First-principles data

r²SCAN+rVV10 run on hydroxylated (0001) surface of hexagonal La2O3 with 10.0 OH groups per square nanometer, gain peak (mostly the symmetric C-H stretch of CH3 bonded to Si) in the infrared difference spectrum (after less before, reacting groups only, field normal to the surface, 20 cm-1 line width) of the step O-H* + SiMe3(NMe2) → O-SiMe3* + HNMe2, cell covering 1.2 square nanometres (remark: not checked against measurements; one of several forms of this termination; the product may have lower forms) finished: per-cell gain in infrared absorption intensity, given as that of one equally tall line = 1.7 km/mol
r²SCAN+rVV10 run on hydroxylated m-HfO2(-111) surface (OH coverage: 2.3 nm⁻² terminal, 2.3 nm⁻² bridging), gain peak (mostly the O-H stretch of weakly hydrogen-bonded OH bonded to Hf) in the infrared difference spectrum (after less before, reacting groups only, field normal to the surface, 20 cm-1 line width) of the step O-H* + RuCp2 → O-Ru(C5H5)* + CpH, cell covering 1.3 square nanometres (remark: not checked against measurements; the product may have lower forms) finished: per-cell gain in infrared absorption intensity, given as that of one equally tall line = 6.9 km/mol